We ran DFT-HSE06 on a Ru substitutional on Sc (Ru_Sc) in scheelite-type ScVO4 (I41/a) (sublattice concentration 1/10) (remark: doubtful: it includes the strain energy of another functional's geometry) and found that its substitution energy E_sub is 8.62 eV.

We ran MACE-MPA-0 (machine-learned potential) on intermetallic Sc4IrCu2Zn (R-3m) and found that its isotropic shear modulus μ (Hill approximation) is 47.50 GPa, its modulus of elasticity (Hill average) is 121.8 GPa, its elastic stiffness constant C11 is 158.0 GPa, its elastic stiffness constant C12 is 61.23 GPa, its elastic stiffness constant C13 is 55.18 GPa and its elastic stiffness constant C33 is 177.9 GPa.

We ran r²SCAN+D3(BJ) on a sheet of AlTe (C2/m) (2 layers) and found that its electron affinity is 3.16 eV.

When Zn substituting for Ni in LaNiP (P63/mmc) (1 in 12) is calculated with DFT-PBEsol, the density of states N(E) averaged over approximately EF ± 0.4 eV is 0.605 states/eV per atom.

When W2Mo8AlNi (P-1) is calculated with DFT-HSE06, the atomic volume is 15.1 Å³ per atom.

We ran DFT-PBEsol on the cesium lutetium telluride CsLuTe2 (R-3m) and found that its bulk modulus B0 is 31 GPa.

When intermetallic Pd3InSn2(1 1 0) (Cmcm) (film 12.2 angstroms in thickness) is calculated with HISS, the work function is 4.40 eV.

We ran DFT-HSE06 on a neutral Ir vacancy (V_Ir) in intermetallic Ir2RhAl3 (P4/mmm) (vs. pure elements, 24 atoms/cell) (remark: doubtful: it includes the strain energy of another functional's geometry) and found that its energy of formation is 2.31 eV.

When a neutral Pd antisite on the Cu site (Pd_Cu) (next to 1 As, 5 Cu and 8 Pd) in palladium copper arsenide Pd4Cu3As (I4/mmm) (simulation box of 32 atoms) is calculated with DFT-r2SCAN, the average outward breathing displacement of the defect's nearest neighbours is 0.035 Å and the largest host-atom relaxation distance is 0.175 Å.

We ran DFT-PBEsol on Rb2NaAs (P63/mmc) and found that its isotropic shear modulus μ (Hill approximation) is 8.96 GPa, its modulus of elasticity (Hill average) is 22.33 GPa, its elastic stiffness constant C11 is 29.91 GPa, its elastic stiffness constant C12 is 10.80 GPa, its elastic stiffness constant C13 is 8.60 GPa and its elastic stiffness constant C33 is 19.73 GPa.

We ran MACE-MPA-0 (machine-learned potential) on Ba2TbSbO6(1 1 0) (Fm-3m) (film 8.9 angstroms in thickness) and found that its surface energy is 1.37 J/m².

When Mo substituting for Ti (14-fold site) in Ti10Sn7 (P-31m) (1 in 20) is calculated with optB88-vdW, the density of states N(E) averaged over approximately EF ± 0.4 eV is 0.868 states/eV per atom.